When CB electrons in triclinic C$_{10}$H$_{14}$B$_{2}$CdCl$_{4}$N$_{2}$O$_{4}$ in P$\bar{1}$, triclinic is calculated with r2SCAN+SOC (remark: The electrons are so heavy that they may hop rather than move in bands, which the calculation assumes), the Seebeck coefficient at 300 K and a carrier concentration of 1e+18 cm⁻³ is -635 μV K⁻¹, the Seebeck coefficient at 300 K and a carrier concentration of 1e+19 cm⁻³ is -437 μV K⁻¹, the Seebeck coefficient at 300 K and a carrier concentration of 1e+20 cm⁻³ is -240 μV K⁻¹ and the Seebeck coefficient at 300 K and a carrier concentration of 1e+21 cm⁻³ is -69 μV K⁻¹.
We ran r²SCAN on BaMg2Ge2 in I4/mmm and found that its plasma frequency ω$_{p}$ is 1.9 eV, its RMS Fermi speed is 0.47 ×10⁶ m/s, its electron–phonon coupling-weighted log-average phonon energy ħω_log is 13 meV, its λ-weighted rms phonon frequency √⟨ω²⟩ is 16 meV, its λ⟨ω²⟩ is 56 meV² and its energy below which phonons contribute 50% of the EPC constant λ is 11 meV.